First-principles data

We ran rev-vdW-DF2 on a carbon-for-nitrogen substitution (CN) in HfN (hafnium nitride) (space group P6_3/mmc) (substituted fraction x = 1/16) and found that its density of electronic states g(E) within roughly 0.4 eV on either side of the Fermi level is 0.177 states/eV per atom.
We ran SOGGA on an oxygen-for-nitrogen substitution (ON) (site 1 of 3) in Zr7C2N5 (space group P-1) (substituted fraction x = 1/10) and found that its density of electronic states g(E) within roughly 0.4 eV on either side of the Fermi level is 0.300 states/eV per atom.
We ran DFT (PBEsol) on AgSr2 (space group C2/m) and found that its density of electronic states g(E) within roughly 0.4 eV on either side of the Fermi level is 0.827 states/eV per atom.
We ran DFT (PBEsol) on a neutral indium self-interstitial (In_i) in In2S (indium(I) sulfide) (space group R-3m) (supercell size: 24 atoms) and found that its density of electronic states g(E) within roughly 0.4 eV on either side of the Fermi level is 0.319 states/eV per atom.
We ran DFT (r2SCAN) on a neutral titanium vacancy defect (VTi) (next to 6 Al, 6 Pd and 2 Ti) in Al2Pd2Ti3 (space group R-3m) (supercell size: 28 atoms) and found that its density of electronic states g(E) within roughly 0.4 eV on either side of the Fermi level is 0.518 states/eV per atom, its spin polarization ratio near the Fermi energy is 20.67 %, its cell spin magnetic moment is 13.57 Bohr magnetons and its maximum local spin moment is 1.264 Bohr magnetons.
When a carbon-for-selenium substitution (CSe) (site 1 of 4) in 4Hc-tantalum diselenide (space group P6_3mc) (substituted fraction x = 1/24) is calculated with r2SCAN+D3(BJ), the density of electronic states g(E) within roughly 0.4 eV on either side of the Fermi level is 0.574 states/eV per atom.
When an indium-for-palladium substitution (InPd) (4-fold site) in Sn4IrPd3La2 (space group C222) (substituted fraction x = 1/9) is calculated with DFT (r2SCAN), the density of electronic states g(E) within roughly 0.4 eV on either side of the Fermi level is 0.527 states/eV per atom.
We ran optPBE-vdW on an oxygen-for-nitrogen substitution (ON) (site 2 of 6) in NbTiZr4N6 (space group P3m1) (substituted fraction x = 1/24) (remark: doubtful: the cells may differ in a second way, such as a distortion that only some of them made, so their differences needn't come from the stated change) and found that its density of electronic states g(E) within roughly 0.4 eV on either side of the Fermi level is 0.376 states/eV per atom.